Relaxed structures from a DFT study of a Ge dangling bond (backed by two Ge and one O) near the interface of GeO2 on Ge(001)

They can include metastable forms and reference structures, such as a clean host or a free molecule. Learned potentials proposed many of the starting structures, and made any amorphous part.

A reaction's end (ClGe124H7O63), relaxed in r2SCAN:
195
Lattice="11.3532 0 0 0 11.3532 0 0.4811 -0.3806 28.5721" pbc="T T T"
H 4.33 9.278 0.048
O 4.992 4.814 0.094
O 5.783 0.553 0.566
O 3.139 2.822 0.809
O 8.559 8.225 0.773
H 11.124 5.432 1.013
Ge 7.199 1.363 1.295
Ge 2.02 7.43 1.274
Ge 9.744 9.466 1.301
Ge 1.949 1.644 1.43
Ge 4.261 4.02 1.5
Ge 10.161 4.359 1.515
Ge 3.845 9.166 1.475
Ge 7.43 7.108 1.639
Ge 0.176 8.389 2.639
Ge 8.585 11.184 2.634
Ge 0.158 2.748 2.74
Ge 2.926 5.629 2.734
Ge 3.031 11.175 2.694
Ge 5.896 2.78 2.813
Ge 5.715 8.352 2.842
Ge 8.717 5.592 3.008
Ge 4.464 1.256 4.143
Ge 10.046 1.261 4.07
Ge 1.496 9.877 4.132
Ge 1.527 4.199 4.178
Ge 10.19 7.046 4.246
Ge 7.163 9.861 4.155
Ge 7.233 4.167 4.299
Ge 4.373 6.907 4.262
Ge 2.995 2.727 5.518
Ge 8.681 2.687 5.58
Ge 2.933 8.422 5.562
Ge 8.652 8.46 5.551
Ge 5.827 11.257 5.642
Ge 11.439 11.255 5.573
Ge 5.787 5.544 5.697
Ge 0.17 5.587 5.667
Ge 1.538 1.337 6.95
Ge 7.254 1.315 7.042
Ge 10.07 4.138 7.007
Ge 7.244 7.031 6.991
Ge 4.37 9.826 6.996
Ge 10.037 9.851 7.028
Ge 4.365 4.106 7.052
Ge 1.571 7.013 7.055
Ge 2.947 -0.085 8.376
Ge 0.149 2.742 8.419
Ge 8.635 5.578 8.386
Ge 5.809 8.425 8.418
Ge 11.466 8.42 8.435
Ge 8.645 -0.093 8.474
Ge 5.815 2.716 8.451
Ge 2.967 5.569 8.458
Ge 4.354 1.306 9.832
Ge 7.223 4.189 9.829
Ge 4.402 7.001 9.845
Ge 10.042 6.969 9.829
Ge 1.554 9.856 9.819
Ge 10.083 1.341 9.857
Ge 1.544 4.146 9.878
Ge 7.2 9.842 9.874
Ge 11.52 -0.08 11.248
Ge 8.662 2.801 11.237
Ge 8.621 8.379 11.247
Ge 2.988 8.453 11.237
Ge 5.733 -0.102 11.268
Ge 2.98 2.727 11.294
Ge 5.776 5.557 11.262
Ge 11.458 5.57 11.265
Ge 7.146 1.419 12.566
Ge 1.571 7.007 12.608
Ge 10.099 9.81 12.588
Ge 1.571 1.308 12.729
Ge 4.375 4.16 12.742
Ge 10.077 4.16 12.735
Ge 7.151 6.99 12.669
Ge 4.34 9.853 12.759
Ge 8.575 -0.078 13.784
Ge 11.575 8.434 14.04
Ge 2.926 5.622 14.101
Ge 8.576 5.595 14.07
Ge 5.739 8.385 14.137
Ge 11.537 2.734 14.154
Ge 5.807 2.753 14.174
Ge 2.945 -0.088 14.256
Ge 9.99 1.172 15.27
Ge 7.259 9.908 15.275
Ge 10.027 7.095 15.36
Ge 1.588 4.228 15.618
Ge 7.228 4.213 15.601
Ge 4.248 7.032 15.617
Ge 4.436 1.3 15.673
Ge 1.529 9.783 15.698
Ge 9.102 9.021 16.548
Ge 8.856 2.757 16.701
Ge 10.913 5.3 16.743
Ge 10.873 10.78 16.695
O 10.432 3.604 16.767
Ge 5.98 -0.189 16.872
Ge 5.599 5.494 16.935
Ge 3.275 3.069 17.008
Ge 2.938 8.428 17.274
O 4.522 4.219 17.55
H 6.877 0.654 17.778
Cl 9.082 5.716 18.086
O 8.353 8.9 18.16
O 10.896 0.208 18.305
O 8.482 2.161 18.324
O 6.122 6.537 18.276
Ge 4.709 9.737 18.392
O 2.464 2.582 18.514
O 2.046 7.486 18.57
H 1.041 5.48 18.72
H 0.515 5.033 19.009
O 3.994 -0.222 19.23
O 10.708 7.682 19.334
O 6.94 4.022 19.648
Ge 9.185 8.515 19.647
O 5.481 8.819 19.714
Ge 8.393 3.029 19.829
Ge 6.341 7.297 19.84
Ge 0.984 8.105 19.839
O 1.173 9.841 19.797
Ge 11.113 10.885 19.895
O 9.968 3.735 20.097
Ge 2.733 2.986 20.196
O 4.02 4.158 20.287
O 7.96 7.603 20.482
O 9.698 9.993 20.454
Ge 5.654 4.436 20.785
Ge 4.072 0.209 20.909
O 1.368 3.784 20.911
O 11.505 0.836 20.962
O 2.997 1.548 21.136
O 5.748 6.162 21.062
O 8.142 1.926 21.16
O 5.715 0.661 21.315
Ge 11.068 3.835 21.447
O 1.255 7.572 21.481
O 3.566 10.202 21.864
Ge 6.67 1.887 22.105
O 10.838 5.424 22.09
O 5.977 3.496 22.224
O 5.715 8.4 22.572
Ge 11.263 1.077 22.681
O 10.676 2.723 22.729
Ge 0.409 6.724 22.774
O 10.126 -0.096 23.232
Ge 4.452 9.481 23.174
O 3.459 2.848 23.636
O 10.436 7.565 23.603
O 1.337 0.968 23.688
O 7.075 1.478 23.736
O 7.712 6.385 23.701
Ge 6.123 7.143 23.752
O 4.667 6.123 23.943
O 1.691 6.252 23.876
H 3.953 3.569 24.045
O 3.24 8.617 24.088
O 5.051 10.819 24.132
Ge 3.183 6.927 24.53
Ge 6.596 0.068 24.637
Ge 2.141 2.233 24.593
Ge 9.244 6.712 24.599
O 7.948 10.307 24.613
Ge 9.549 -0.326 24.876
O 1.035 3.549 24.892
O 10.075 5.244 25.083
O 6.032 8.209 25.158
O 10.477 9.736 25.567
H 9.531 0.946 25.698
O 2.826 1.513 26.03
Ge 11.255 4.3 25.971
O 8.733 7.597 26.035
O 6.443 0.652 26.28
O 3.085 6.696 26.264
Ge 7.088 7.992 26.518
O 1.701 10.179 26.461
O 10.38 3.001 26.773
O 0.457 7.715 26.922
Ge 11.535 9.432 26.892
Ge 2.66 0.138 27.073
O 0.861 5.093 27.214
O 6.37 6.592 27.27
Ge 1.744 6.614 27.419
O 4.2 10.75 27.448
O 6.906 9.434 27.494
Ge 5.94 10.918 27.541
O 8.107 4.346 27.63
Ge 9.348 3.223 28.189
Ge 6.934 5.399 28.424
O 10.81 9.917 28.415
O 1.771 0.629 28.498
O 8.596 1.65 28.5

A reaction's end (ClGe124H7O63), relaxed in r2SCAN:
195
Lattice="11.3532 0 0 0 11.3532 0 0.4811 -0.3806 28.5721" pbc="T T T"
O 5.005 4.822 0.099
H 4.35 9.276 0.058
O 5.785 0.569 0.575
O 3.159 2.819 0.815
O 8.574 8.224 0.78
H 11.142 5.42 1.012
Ge 7.21 1.364 1.305
Ge 2.03 7.433 1.284
Ge 9.757 9.468 1.308
Ge 1.968 1.643 1.441
Ge 4.278 4.021 1.505
Ge 10.179 4.352 1.526
Ge 3.862 9.164 1.484
Ge 7.448 7.107 1.65
Ge 8.599 11.183 2.643
Ge 2.943 5.626 2.74
Ge 0.191 8.391 2.651
Ge 3.052 11.172 2.704
Ge 0.177 2.743 2.752
Ge 5.914 2.783 2.824
Ge 5.733 8.348 2.854
Ge 8.739 5.59 3.018
Ge 10.068 1.253 4.082
Ge 1.52 9.871 4.144
Ge 4.49 1.249 4.154
Ge 1.552 4.19 4.187
Ge 7.186 9.852 4.167
Ge 7.259 4.161 4.31
Ge 4.395 6.898 4.271
Ge 10.216 7.038 4.26
Ge 3.021 2.717 5.528
Ge 8.707 2.679 5.593
Ge 2.958 8.413 5.574
Ge 8.678 8.45 5.564
Ge 0.109 11.247 5.585
Ge 5.811 5.535 5.707
Ge 0.202 5.575 5.678
Ge 5.853 11.247 5.655
Ge 1.567 1.324 6.961
Ge 10.106 4.124 7.02
Ge 7.272 7.016 7.003
Ge 4.399 9.812 7.009
Ge 10.066 9.837 7.041
Ge 7.286 1.301 7.054
Ge 4.395 4.091 7.063
Ge 1.606 6.995 7.07
Ge 2.975 -0.102 8.387
Ge 0.182 2.722 8.437
Ge 8.672 5.564 8.395
Ge 0.143 8.4 8.444
Ge 5.84 8.409 8.432
Ge 8.678 -0.107 8.49
Ge 5.846 2.701 8.46
Ge 3.008 5.554 8.479
Ge 4.384 1.289 9.841
Ge 7.273 4.162 9.829
Ge 10.07 6.959 9.848
Ge 1.588 9.827 9.825
Ge 10.127 1.311 9.882
Ge 1.577 4.13 9.892
Ge 4.454 6.977 9.871
Ge 7.234 9.825 9.886
Ge 8.702 2.777 11.249
Ge 3.021 8.426 11.245
Ge 0.201 -0.134 11.272
Ge 5.766 -0.122 11.276
Ge 3.015 2.709 11.305
Ge 5.863 5.539 11.277
Ge 11.486 5.551 11.278
Ge 8.656 8.376 11.273
Ge 7.193 1.381 12.574
Ge 1.59 6.998 12.619
Ge 10.133 9.776 12.649
Ge 1.612 1.261 12.724
Ge 4.452 4.138 12.722
Ge 7.236 6.962 12.716
Ge 10.102 4.144 12.75
Ge 4.376 9.825 12.762
Ge 8.612 -0.091 13.838
Ge 2.986 5.587 14.043
Ge 11.553 2.671 14.113
Ge 5.781 8.36 14.14
Ge 11.571 8.356 14.11
Ge 5.871 2.728 14.17
Ge 8.69 5.615 14.154
Ge 2.991 -0.12 14.265
Ge 9.993 1.206 15.326
Ge 7.329 9.827 15.308
Ge 1.662 4.131 15.463
Ge 7.29 4.206 15.599
Ge 10.196 6.933 15.59
Ge 4.201 7.068 15.6
Ge 4.526 1.244 15.658
Ge 1.516 9.789 15.692
Ge 9.178 8.924 16.59
Ge 10.861 10.778 16.709
Ge 8.966 2.862 16.772
Ge 5.511 5.434 16.812
Ge 3.286 2.988 16.911
Ge 11.379 5.208 16.892
Ge 6.047 11.107 16.895
O 10.532 3.641 16.984
Ge 2.878 8.436 17.285
O 4.459 4.212 17.507
H 6.923 0.596 17.821
Cl 8.763 5.719 17.999
H 7.179 6.268 18.205
O 8.36 8.87 18.188
O 10.831 0.196 18.326
O 8.439 2.214 18.339
H 0.48 5.557 18.292
O 6.167 6.517 18.331
O 2.472 2.506 18.413
Ge 4.639 9.77 18.377
O 2.034 7.469 18.59
O 3.927 -0.195 19.22
O 10.646 7.564 19.442
O 6.779 4.006 19.637
Ge 9.152 8.466 19.688
O 5.326 8.818 19.744
O 1.102 9.788 19.742
Ge 8.281 3.087 19.832
Ge 0.94 8.052 19.848
Ge 11.064 10.85 19.899
Ge 6.227 7.369 19.994
Ge 2.636 2.996 20.08
O 9.768 3.925 20.149
O 3.896 4.195 20.251
O 7.871 7.631 20.542
O 9.669 9.945 20.49
O 1.216 3.839 20.604
Ge 5.519 4.428 20.786
Ge 3.989 0.255 20.897
O 11.496 0.792 20.956
O 2.907 1.601 21.091
O 5.613 6.159 21.094
O 8.057 1.973 21.164
O 5.631 0.7 21.307
Ge 11.008 3.895 21.366
O 1.272 7.586 21.501
O 3.515 10.242 21.866
Ge 6.59 1.916 22.11
O 10.863 5.44 22.125
O 5.861 3.513 22.232
O 10.711 2.756 22.65
O 5.694 8.412 22.567
Ge 11.252 1.099 22.66
Ge 0.424 6.742 22.796
O 10.08 -0.029 23.235
Ge 4.425 9.509 23.157
O 3.422 2.84 23.623
O 10.447 7.585 23.62
O 1.309 0.97 23.689
O 7.013 1.511 23.736
O 7.71 6.427 23.707
Ge 6.119 7.178 23.781
O 1.699 6.265 23.902
H 3.951 3.53 24.043
O 4.672 6.152 23.976
O 3.23 8.637 24.083
O 5.037 10.833 24.121
Ge 6.575 0.089 24.64
Ge 2.114 2.231 24.598
Ge 9.248 6.736 24.61
Ge 3.184 6.954 24.554
O 7.936 10.342 24.613
Ge 9.534 -0.286 24.885
O 1.009 3.548 24.889
O 10.057 5.26 25.102
O 6.038 8.253 25.174
O 10.481 9.778 25.559
H 9.508 0.974 25.725
O 2.812 1.514 26.031
Ge 11.249 4.315 25.977
O 8.741 7.633 26.039
O 6.422 0.667 26.284
O 3.089 6.74 26.288
Ge 7.096 8.015 26.534
O 1.703 10.18 26.472
O 10.384 3.011 26.783
O 11.799 7.727 26.915
Ge 11.526 9.446 26.89
Ge 2.658 0.142 27.081
O 0.871 5.107 27.207
O 6.388 6.603 27.271
Ge 1.737 6.636 27.429
O 6.917 9.455 27.51
O 4.199 10.755 27.457
O 8.119 4.352 27.641
Ge 5.938 10.932 27.553
Ge 9.356 3.225 28.202
Ge 6.947 5.408 28.431
O 10.806 9.922 28.417
O 1.778 0.635 28.51
O 8.602 1.651 28.504

A reaction's end (ClGe124H7O63), relaxed in r2SCAN:
195
Lattice="11.3532 0 0 0 11.3532 0 0.4811 -0.3806 28.5721" pbc="T T T"
O 5.025 4.783 0.12
H 4.361 9.296 0.052
O 5.842 0.407 0.499
O 3.162 2.796 0.837
O 8.596 8.222 0.771
H 11.149 5.388 1.018
Ge 7.194 1.311 1.236
Ge 2.034 7.425 1.24
Ge 9.791 9.445 1.315
Ge 1.954 1.628 1.439
Ge 4.282 4.001 1.522
Ge 10.168 4.326 1.509
Ge 3.862 9.157 1.473
Ge 7.442 7.102 1.599
Ge 8.599 11.168 2.623
Ge 2.93 5.616 2.728
Ge 0.196 8.347 2.658
Ge 3.028 11.146 2.701
Ge 0.16 2.722 2.753
Ge 5.905 2.719 2.803
Ge 5.731 8.328 2.84
Ge 8.711 5.567 2.988
Ge 10.055 1.23 4.087
Ge 4.469 1.213 4.154
Ge 1.537 4.171 4.184
Ge 1.511 9.837 4.152
Ge 7.182 9.832 4.155
Ge 7.244 4.12 4.289
Ge 4.387 6.88 4.266
Ge 10.192 6.998 4.256
Ge 2.999 2.687 5.531
Ge 8.688 2.653 5.602
Ge 2.95 8.384 5.586
Ge 8.659 8.419 5.567
Ge 11.445 11.214 5.591
Ge 0.175 5.54 5.685
Ge 5.794 5.495 5.7
Ge 5.836 11.211 5.655
Ge 1.545 1.292 6.979
Ge 10.078 4.097 7.044
Ge 7.247 6.984 7.015
Ge 4.387 9.781 7.029
Ge 7.26 1.27 7.062
Ge 4.371 4.058 7.07
Ge 1.583 6.963 7.074
Ge 10.046 9.807 7.052
Ge 8.641 5.54 8.429
Ge 2.958 11.218 8.411
Ge 0.149 2.688 8.46
Ge 5.818 2.666 8.477
Ge 2.979 5.518 8.489
Ge 5.813 8.369 8.464
Ge 11.472 8.364 8.457
Ge 8.645 11.209 8.504
Ge 1.57 9.779 9.844
Ge 4.368 1.251 9.876
Ge 10.075 1.284 9.905
Ge 1.545 4.103 9.914
Ge 7.221 4.14 9.861
Ge 4.415 6.931 9.903
Ge 10.043 6.942 9.884
Ge 7.214 9.787 9.923
Ge 2.995 2.692 11.323
Ge 8.637 2.751 11.285
Ge 5.811 5.504 11.339
Ge 11.455 5.529 11.314
Ge 8.625 8.34 11.338
Ge 2.981 8.364 11.293
Ge 5.747 11.186 11.326
Ge 11.511 11.173 11.262
Ge 7.131 1.375 12.646
Ge 1.588 1.205 12.681
Ge 1.547 6.945 12.707
Ge 10.106 9.768 12.695
Ge 4.391 4.111 12.801
Ge 10.033 4.143 12.773
Ge 7.197 6.917 12.79
Ge 4.376 9.732 12.795
Ge 8.599 -0.074 13.885
Ge 11.507 2.629 14.028
Ge 2.942 5.555 14.178
Ge 11.531 8.342 14.178
Ge 2.946 11.159 14.195
Ge 5.777 2.695 14.271
Ge 8.607 5.552 14.273
Ge 5.757 8.283 14.261
Ge 7.325 9.84 15.345
Ge 10.022 1.236 15.357
Ge 1.553 3.993 15.482
Ge 4.375 1.144 15.651
Ge 10.062 7.026 15.675
Ge 1.554 9.767 15.688
Ge 7.147 4.178 15.753
Ge 4.214 6.952 15.792
Ge 9.174 9.081 16.74
Ge 10.98 10.849 16.734
Ge 8.884 2.816 16.83
Ge 11.258 5.196 16.793
Ge 6.032 -0.185 16.861
Ge 3.093 2.778 17.005
Ge 5.396 5.291 17.187
O 4.519 3.762 17.326
Ge 3.004 8.568 17.318
O 10.031 4.063 17.458
H 6.889 0.79 17.662
O 11.237 0.4 18.259
O 8.38 9.129 18.331
O 8.629 1.976 18.401
Ge 4.854 9.749 18.416
O 2.354 2.453 18.588
Cl 0.92 5.405 18.693
O 2.128 7.875 18.721
O 5.451 5.856 18.857
H 7.65 6.774 18.915
H 10.315 3.964 19.203
O 4.086 11.084 19.299
O 7.089 4.017 19.459
O 10.678 8.062 19.452
O 5.609 8.679 19.582
Ge 11.273 -0.137 19.914
Ge 8.321 2.877 19.852
Ge 9.215 8.975 19.879
Ge 6.754 7.396 19.967
Ge 0.994 8.367 19.951
O 9.986 3.697 20.106
O 1.234 10.092 20.101
Ge 2.78 2.995 20.211
O 3.968 4.24 20.16
Ge 5.659 4.688 20.386
O 9.736 10.547 20.419
O 8.05 8.254 20.924
Ge 4.131 0.208 20.967
O 11.598 1.189 20.978
O 1.466 3.792 21.06
O 3.107 1.59 21.171
O 6.152 6.232 21.23
O 8.143 2.003 21.316
O 5.774 0.681 21.358
Ge 11.178 3.915 21.532
O 1.263 7.696 21.533
O 5.905 3.657 21.871
O 10.837 5.539 21.961
O 3.576 10.272 21.974
Ge 6.537 2.073 22.099
O 5.629 8.423 22.432
Ge 11.377 1.231 22.729
O 10.647 2.844 22.784
Ge 0.385 6.817 22.767
Ge 4.479 9.473 23.239
O 10.357 -0.054 23.255
Ge 6.088 6.976 23.36
O 7.721 6.28 23.522
O 10.383 7.611 23.572
O 1.476 1.164 23.681
O 3.59 3.021 23.68
O 4.567 6.038 23.684
O 6.798 1.758 23.784
H 3.93 3.903 23.884
O 1.643 6.277 23.851
O 3.243 8.603 24.124
O 5.078 10.777 24.245
Ge 3.196 6.888 24.45
O 7.962 10.552 24.406
Ge 9.171 6.682 24.484
Ge 6.568 0.237 24.605
Ge 2.263 2.417 24.62
Ge 9.573 -0.214 24.832
O 1.091 3.673 24.912
O 5.971 7.968 24.887
O 10.071 5.244 24.962
H 9.581 1.092 25.601
O 10.271 9.799 25.697
Ge 11.232 4.373 25.941
O 8.621 7.527 25.922
O 2.918 1.674 26.061
O 3.122 6.549 26.178
O 6.458 0.705 26.291
Ge 6.94 7.883 26.307
O 1.547 10.488 26.286
O 10.39 3.045 26.741
O 0.642 7.861 26.717
Ge 11.542 9.533 26.839
Ge 2.645 0.26 27.029
O 0.736 5.229 27.215
O 6.281 6.547 27.219
O 6.744 9.362 27.228
Ge 1.777 6.66 27.332
O 4.141 10.78 27.415
Ge 5.895 10.887 27.448
O 8.123 4.36 27.607
Ge 9.354 3.224 28.164
Ge 6.927 5.407 28.377
O 1.77 0.676 28.488
O 8.595 1.648 28.467
O 10.964 9.867 28.465

A reaction's end (ClGe124H7O63), relaxed in r2SCAN:
195
Lattice="11.3532 0 0 0 11.3532 0 0.4811 -0.3806 28.5721" pbc="T T T"
O 5.017 4.812 0.097
H 4.359 9.275 0.056
O 5.787 0.564 0.588
O 3.169 2.813 0.813
O 8.581 8.22 0.78
H 11.151 5.412 1.004
Ge 7.216 1.365 1.308
Ge 2.036 7.433 1.284
Ge 9.762 9.466 1.306
Ge 1.977 1.642 1.445
Ge 4.287 4.017 1.505
Ge 10.19 4.347 1.527
Ge 3.872 9.162 1.484
Ge 7.457 7.104 1.658
Ge 8.609 11.183 2.643
Ge 2.952 5.624 2.738
Ge 0.199 8.392 2.652
Ge 3.063 11.17 2.705
Ge 0.189 2.74 2.757
Ge 5.923 2.782 2.829
Ge 5.742 8.347 2.857
Ge 8.751 5.586 3.021
Ge 10.08 1.249 4.085
Ge 1.533 9.868 4.147
Ge 4.502 1.245 4.157
Ge 1.565 4.188 4.191
Ge 7.198 9.85 4.168
Ge 7.272 4.157 4.315
Ge 4.405 6.894 4.272
Ge 10.228 7.035 4.263
Ge 3.034 2.714 5.531
Ge 8.721 2.675 5.599
Ge 2.972 8.408 5.578
Ge 8.69 8.447 5.566
Ge 0.123 11.243 5.589
Ge 5.824 5.533 5.71
Ge 0.215 5.572 5.682
Ge 5.867 11.244 5.658
Ge 1.583 1.32 6.965
Ge 10.122 4.119 7.027
Ge 7.286 7.013 7.007
Ge 4.415 9.806 7.014
Ge 10.081 9.832 7.044
Ge 7.3 1.295 7.059
Ge 4.409 4.088 7.066
Ge 1.621 6.991 7.075
Ge 2.991 -0.106 8.39
Ge 0.2 2.716 8.444
Ge 8.687 5.562 8.399
Ge 0.158 8.396 8.448
Ge 5.858 8.405 8.441
Ge 8.694 -0.114 8.495
Ge 5.862 2.697 8.463
Ge 3.023 5.548 8.483
Ge 4.404 1.282 9.845
Ge 7.289 4.158 9.832
Ge 1.605 9.822 9.827
Ge 10.145 1.302 9.886
Ge 1.597 4.124 9.901
Ge 4.47 6.97 9.877
Ge 10.086 6.955 9.852
Ge 7.255 9.819 9.898
Ge 8.722 2.771 11.248
Ge 3.036 8.422 11.248
Ge 0.218 -0.144 11.279
Ge 5.787 -0.125 11.284
Ge 3.041 2.701 11.312
Ge 5.878 5.532 11.283
Ge 11.502 5.548 11.281
Ge 8.679 8.368 11.288
Ge 7.216 1.382 12.579
Ge 1.605 6.993 12.621
Ge 1.635 1.248 12.725
Ge 4.476 4.129 12.732
Ge 7.249 6.955 12.722
Ge 10.156 9.768 12.67
Ge 10.117 4.138 12.752
Ge 4.397 9.817 12.764
Ge 8.631 -0.09 13.849
Ge 3.006 5.587 14.037
Ge 11.579 2.667 14.105
Ge 0.251 8.346 14.134
Ge 5.79 8.346 14.145
Ge 5.912 2.73 14.185
Ge 8.694 5.595 14.162
Ge 3.01 -0.134 14.268
Ge 10.041 1.191 15.332
Ge 7.341 9.82 15.306
Ge 1.682 4.129 15.455
Ge 4.554 1.234 15.641
Ge 7.311 4.206 15.649
Ge 10.199 6.915 15.585
Ge 4.272 6.994 15.6
Ge 1.58 9.756 15.725
Ge 9.194 8.914 16.58
Ge 10.903 10.745 16.7
Ge 9.025 2.859 16.774
Ge 3.349 3.003 16.876
Ge 11.395 5.203 16.885
Ge 5.604 5.467 16.939
Ge 6.055 11.093 16.894
O 10.561 3.643 17.141
Ge 2.973 8.385 17.293
O 4.49 4.205 17.524
H 6.945 0.597 17.794
Cl 8.71 5.701 18.166
O 8.407 8.891 18.188
O 10.811 0.17 18.317
H 0.555 5.612 18.25
O 5.833 6.605 18.3
O 8.506 2.186 18.364
O 2.537 2.46 18.367
Ge 4.712 9.73 18.413
O 2.081 7.471 18.615
O 3.946 -0.23 19.222
O 10.689 7.547 19.461
O 6.579 3.876 19.574
H 9.56 4.818 19.571
Ge 9.171 8.432 19.686
O 1.119 9.809 19.746
Ge 8.089 3.025 19.796
Ge 6.287 7.304 19.843
Ge 0.978 8.071 19.846
O 5.492 8.867 19.768
Ge 11.052 10.831 19.889
Ge 2.61 2.974 20.02
O 9.575 4.048 20.253
O 3.755 4.257 20.345
O 1.065 3.725 20.373
O 7.9 7.583 20.521
O 9.689 9.907 20.509
Ge 5.418 4.465 20.782
Ge 3.964 0.251 20.884
O 11.444 0.794 20.944
O 2.868 1.599 21.059
O 5.682 6.164 21.065
O 8.014 2.022 21.205
O 5.594 0.744 21.31
Ge 11.041 3.916 21.381
O 1.304 7.636 21.517
O 3.492 10.265 21.889
Ge 6.521 1.955 22.145
O 10.931 5.482 22.053
O 5.813 3.557 22.229
Ge 11.21 1.095 22.643
O 10.641 2.763 22.59
O 5.685 8.445 22.583
Ge 0.45 6.795 22.798
O 10.017 0.016 23.248
Ge 4.412 9.525 23.169
O 3.389 2.838 23.609
O 10.439 7.589 23.599
O 1.269 0.989 23.663
O 7.709 6.441 23.697
O 6.968 1.545 23.759
Ge 6.116 7.194 23.762
O 1.701 6.272 23.907
H 3.921 3.531 24.019
O 4.669 6.163 23.956
O 3.216 8.649 24.095
O 5.013 10.852 24.14
Ge 2.085 2.232 24.592
Ge 9.239 6.748 24.603
Ge 3.192 6.963 24.557
O 7.912 10.366 24.629
Ge 6.549 0.11 24.66
O 0.963 3.542 24.85
Ge 9.512 -0.272 24.909
O 10.059 5.268 25.067
O 6.03 8.243 25.179
O 10.484 9.787 25.538
H 9.498 0.976 25.766
O 2.78 1.514 26.021
Ge 11.235 4.324 25.967
O 8.74 7.645 26.033
O 6.406 0.686 26.304
O 3.098 6.733 26.288
Ge 7.091 8.017 26.535
O 1.697 10.184 26.469
O 10.376 3.02 26.774
O 11.804 7.724 26.883
Ge 11.521 9.442 26.878
Ge 2.647 0.145 27.085
O 0.876 5.106 27.184
O 6.395 6.606 27.282
Ge 1.739 6.638 27.424
O 6.916 9.464 27.503
O 4.191 10.765 27.46
O 8.133 4.364 27.642
Ge 5.931 10.937 27.565
Ge 9.359 3.226 28.206
Ge 6.954 5.408 28.44
O 10.8 9.912 28.404
O 1.773 0.643 28.513
O 8.595 1.655 28.499
